| crystal | symmetry | case | method | remark | γ_surf [J/m2] |
|---|---|---|---|---|---|
| chalcopyrite AgGaS2 | I-42d | (110) surface, 4.1 Å film | PET-OMat-S+D3(BJ) (machine-learned potential) | - | 0.51 |
| Ca3Au | Pnma | (010) surface, 4.9 Å film | DFT (r2SCAN) | - | 0.53 |
| baddeleyite-type HfO2(010) slab | - | d_slab = 7.7 Å | CHGNet 0.3.0 (machine-learned potential) | - | 1.83 |
| ThCo2Si2(100) slab | I4/mmm | d_slab = 6.0 Å | rVV10 | doubtful: it includes the strain energy of another functional's geometry | 1.98 |
| MgPbO2(100) slab | P4/nmm | d_slab = 6.4 Å | DFT-PBE | - | 0.61 |
| Si2CGe(11-20) slab | P3m1 | d_slab = 6.9 Å | DFT-PBE | doubtful: it includes the strain energy of another functional's geometry | 0.29 |
| Hf2ZrTi2N5(110) slab | I4/mmm | d_slab = 4.4 Å | PET-MAD-S 1.6 (machine-learned potential) | - | 1.51 |
| NiAl5(001) slab | P2/m | d_slab = 12.9 Å | DFT (r2SCAN) | doubtful: the cells may differ in a second way, such as a distortion that only some of them made, so their differences needn't come from the stated change | 0.91 |
| CoPtGe2(100) slab | Pmn2_1 | d_slab = 3.6 Å | revPBE | doubtful: it includes the strain energy of another functional's geometry | 0.93 |
| ordered CuIn0.5Al1.5(110) slab | Fmm2 | d_slab = 4.3 Å | PBEsol+D3(BJ) | doubtful: it includes the strain energy of another functional's geometry | 1.60 |
| LaCuSb2 | P4/nmm | (100) surface, 4.4 Å film | PBE+D3 | - | 1.00 |
| NiAs-type CrTe(11-20) slab | - | d_slab = 6.1 Å | DFT (r2SCAN) | doubtful: it includes the strain energy of another functional's geometry | 0.52 |
| HfPtSi2(010) slab | Pmc2_1 | d_slab = 13.6 Å | MACE-MPA-0 (machine-learned potential) | - | 2.27 |
| WMoN2 | P-6m2 | (11-20) surface, 5.7 Å film | r²SCAN+rVV10 | doubtful: it includes the strain energy of another functional's geometry | 2.32 |
| ZrGeTe | P4/nmm | (100) surface, 9.6 Å film | DFT-PBE | - | 1.14 |
| HfTa4C5 | C2/m | (100) surface, 18.2 Å film | AM05 | doubtful: it includes the strain energy of another functional's geometry | 3.97 |